Simulation summary

According to r2SCAN+rVV10 with HSE06 band edges, rhombohedral RbLaSe<sub>2</sub> (0001) on trigonal CaI<sub>2</sub> (0001) has a valence band lineup (RbLaSe<sub>2</sub> measured from CaI<sub>2</sub>) of 3.69 eV and a conduction band lineup (RbLaSe<sub>2</sub> measured from CaI<sub>2</sub>) of 2.28 eV.

At the r2SCAN+rVV10 with HSE06 band edges level, an I-42m Cu2ZnGeS4(001)/Fd-3m Si(110) heterostructure, fit 3 shows a valence band lineup (Cu<sub>2</sub>ZnGeS<sub>4</sub> measured from Si) of 0.000194 eV and a conduction band lineup (Cu<sub>2</sub>ZnGeS<sub>4</sub> measured from Si) of 0.546 eV.

According to r2SCAN+rVV10 with HSE06 band edges, tetragonal Bi<sub>2</sub>O<sub>2</sub>Te (103) on B3 AlSb (110) has a valence band lineup (Bi<sub>2</sub>O<sub>2</sub>Te measured from AlSb) of -0.0934 eV and a conduction band lineup (Bi<sub>2</sub>O<sub>2</sub>Te measured from AlSb) of -1.45 eV.

At the r2SCAN+rVV10 with HSE06 band edges level, NaCl-type NdN (100) on cubic CaSe (100) (remark: 4f levels left out) shows a valence band lineup (NdN measured from CaSe) of 0.834 eV and a conduction band lineup (NdN measured from CaSe) of -1.52 eV.

According to r2SCAN+rVV10 with HSE06 band edges, cubic SnF<sub>3</sub> (110) on half-Heusler NdPdBi (110) (remark: 4f levels left out) has a valence band lineup (SnF<sub>3</sub> measured from NdPdBi) of -3.05 eV and a conduction band lineup (SnF<sub>3</sub> measured from NdPdBi) of 0.707 eV.

At the r2SCAN+rVV10 with HSE06 band edges level, I-42d SiO2(110) on P21 HfZrO4(001) [ferroelectric hafnia (100)] shows a valence band lineup (SiO<sub>2</sub> measured from HfZrO<sub>4</sub>) of -1.17 eV and a conduction band lineup (SiO<sub>2</sub> measured from HfZrO<sub>4</sub>) of 0.937 eV.

At the r2SCAN+rVV10 with HSE06 band edges level, sodalite-type Ca<sub>4</sub>Al<sub>6</sub>O<sub>13</sub> (100) on B1 MgO (100) shows a valence band lineup (Ca<sub>4</sub>Al<sub>6</sub>O<sub>13</sub> measured from MgO) of -1.02 eV and a conduction band lineup (Ca<sub>4</sub>Al<sub>6</sub>O<sub>13</sub> measured from MgO) of -2.12 eV.

According to r2SCAN+rVV10 with HSE06 band edges, cubic ZnSe (110) on tetragonal ZnCN<sub>2</sub> (110) has a valence band lineup (ZnSe measured from ZnCN<sub>2</sub>) of 1.14 eV and a conduction band lineup (ZnSe measured from ZnCN<sub>2</sub>) of -1.43 eV.